## AlN (aluminum nitride), (H_{i} + Mg_{Al}) complex, charge +1, spin 1/2, about Cs symmetry, nucleus: Al with 4 N at 1.87 to 1.91 Å, 1.91 Å from the atom with the most spin
PBEsol on HSE06 geometries results
remark: the isotropic part lacks core polarization
²⁷Al isotropic hyperfine coupling constant: -14.3 MHz
axial part b of the aluminum-27 hyperfine interaction (A∥ = A_iso + 2b): 0.96 MHz

## corundum (aluminum oxide), (H_{i} + Hf_{Al}) complex, charge -1, spin 1/2, about C1 symmetry, nucleus: Al with 6 O at 1.83 to 2.00 Å, 2.89 Å from the atom with the most spin
r2SCAN on HSE06 geometries results
remark: the isotropic part lacks core polarization
²⁷Al isotropic hyperfine coupling constant: 20.9 MHz
axial part b of the aluminum-27 hyperfine interaction (A∥ = A_iso + 2b): 0.47 MHz